β-Si3N4(10-10) with a mixed termination of 4.5 NH2 nm⁻² and 4.5 NH nm⁻², etch step (*N)3SiF + HF(g) + NH3(g) → (*N)2SiF2 + *NH + NH3(g) (HF breaking the Si-N back bond, with NH3 as the proton's relay), cell area 1.32 nm²
functional: r2SCAN+rVV10
position of the slab's highest filled level prior to reaction, with the vacuum level set to zero: -5.01 eV
lowest unoccupied level of the slab relative to the vacuum level before reaction: -0.74 eV
slab HOMO energy vs. vacuum after reaction, with any gas-phase product removed: -4.94 eV
lowest unoccupied energy level of the slab relative to vacuum after the reaction step and removal of any gaseous product: -0.76 eV

Si(110) with a single hydrogen atom chemisorbed on each first-layer silicon atom, etch step H2O2(g) → H2O (near the surface, with no covalent bond to it) + O (on the site's own Si and its neighbour Si), with the surface's Si-Si (the named bond) parted (the first reaction of H2O2 near the Si-Si chain bond of (*Si)(*SiH)2SiF), cell area 1.25 nm²
functional: r2SCAN+rVV10
remark: its k-points omit Γ, so the gap may be too wide
position of the slab's highest filled level prior to reaction, with the vacuum level set to zero: -5.45 eV
lowest unoccupied level of the slab relative to the vacuum level before reaction: -3.37 eV